Computed values

transition-state theory on r²SCAN+rVV10 predicts that (cyclopentadienyl)tris(dimethylamido)hafnium adsorbed on a full inhibitor layer of butanethiol (bound by BuSH + OH* → C4H9S* + H2O; 3.3 per nm²), less one molecule per cell, on amorphous HfO2 with 6.7 OH per nm² (1.19 nm² cell, gas at 10 Pa) (remark: not checked against measurements; one patch of a glass that a learned potential made; with estimated vibrations) has a log10(θ) at adsorption-desorption equilibrium for the intact molecule, 250 °C, reactions ignored of -8.6. transition-state theory with Eckart tunneling on PBE0-D3(BJ)//ωB97X-D3(BJ) predicts that the vapor-phase ligand metathesis of Si(CH$_{3}$)$_{4}$ with SiH$_{2}$Cl$_{2}$ giving SiCl(CH$_{3}$)$_{3}$ and SiH$_{2}$ClCH$_{3}$ (remark: not checked against measurements) has a log10 k$_{HPL}$ at 100 °C (k in cm³/molecule/s) of -45.2, a log10 k$_{HPL}$ at 200 °C (k in cm³/molecule/s) of -38.8, a log10 k$_{HPL}$ at 300 °C (k in cm³/molecule/s) of -34.6 and a log10 k$_{HPL}$ at 400 °C (k in cm³/molecule/s) of -31.6. optB88-vdW//r²SCAN+rVV10 predicts that the reaction WF6 → WF5* + F* at a full inhibitor layer of aniline (bound by aniline + OH* → C6H6N* + H2O; 4.5 per nm²), less one molecule per cell, on amorphous Al2O3 with 7.2 OH per nm² (1.11 nm² cell) (remark: not checked against measurements; an unconfirmed saddle; one patch of a glass that a learned potential made; the slab has a lower form) has an apparent barrier (transition state vs. separated reactants) of 0.93 eV, an activation barrier relative to the adsorbed state of 1.75 eV and a ΔE‡ shift of the TS level by the inhibitor (inhibited − uninhibited, best site on each) of 2.22 eV. PBEsol ΔSCF on r²SCAN+rVV10 geometries predicts that an O atom (bonded to Mo; accepting an H bond from O) of intact adsorbed MoO2Cl2 on hydroxylated monoclinic ZrO$_{2}$($\bar{1}$11) surface (4.5 bridging OH/nm²) (0.75 nm⁻² coverage) (remark: its lab check passed, but had no case like this; a bond of the surface opens) has a BE(O 1s) relative to E$_{vac}$ of the surface prior to adsorption (single-line experimental calibration) of 535.68 eV and an O 1s chemical shift referenced to the substrate's own O 1s line of 0.85 eV. r²SCAN on r²SCAN+rVV10 geometries predicts that an O atom (in Cl2HMoO2; bonded to Mo) of reacted MoO2Cl2 (split into Cl2MoO (on H and Si) and O (on Si)) on H-capped Si(111) with H bonded 1:1 to the top-layer Si atoms (0.87 nm⁻² coverage) (remark: other products may be lower) has a ground-state q$_{Bader}$(O) of -0.74 e. r²SCAN+rVV10//rev-vdW-DF2 predicts that the reaction CH3OH* → CH3* + OH* on Ru(0001) precovered with 1.3 (EtCp) per nm² (supercell area of 1.59 nm²) (remark: the same calculation in rev-vdW-DF2 missed its lab check on clean surfaces' barriers; only an estimate, as no saddle converged; the clean surface's cell may differ in width) has a change in apparent activation energy relative to the clean surface, both measured from the gas phase of -0.32 eV. r²SCAN+rVV10 predicts that the reaction AlEt3 → AlEt2* + Et* (AlEt3 = triethylaluminium) at a full inhibitor layer of butanethiol (bound by BuSH → C4H9S* + ½ H2; 5.9 per nm²), less one molecule per cell, on clean Mo(110) surface (surface cell area 1.54 nm²) (remark: the inhibitors move aside, over an unknown barrier) has a Bader charge of the reacting Al atom at the transition state of 1.95 e and a Bader charge of the reacting C atom at the transition state of -0.38 e. r²SCAN predicts that the point defect Ca$_{i}$ in CaAl$_{4}$ (I4/mmm) (remark: not checked against measurements; a lower path may exist) has a migration volume in the basal plane of 5.8 Å3, a Vineyard attempt frequency in the basal plane of 26 THz and an absolute value of the imaginary vibrational frequency at the transition state for diffusion within the basal plane of 1.8 THz.